Calculated properties

Ge dangling bond (backed by three O) with added H near the interface of nitrided GeO2 on Ge(001), distance from interface 1 into the amorphous GeO2: 5.1 Å by r²SCAN (remark: one site in one model; this method missed its lab check) -> Ge-H bond distance, charge state 0 1.508 Å, harmonic ν(Ge-H) at charge state 0 2228 cm^-1, anharmonic Ge-H stretch vibration wavenumber, q = 0 2162 cm^-1, harmonic ν̃(Ge–D) for defect charge 0 1587 cm^-1, anharmonic Ge-D stretching frequency, charge state 0 1553 cm^-1
DB_Ge (Ge2O back-bond configuration) with added H near the Al2O3/Ge(001) interface, in the germanium layer, 0.2 Å away from interface 2 with Al2O3, bottom (001) face by r²SCAN (remark: one site in one model; this method missed its lab check) -> Ge-H bond distance, charge state 0 1.505 Å, harmonic ν(Ge-H) at charge state 0 2228 cm^-1, anharmonic Ge-H stretch vibration wavenumber, q = 0 2149 cm^-1, harmonic ν̃(Ge–D) for defect charge 0 1587 cm^-1, anharmonic Ge-D stretching frequency, charge state 0 1547 cm^-1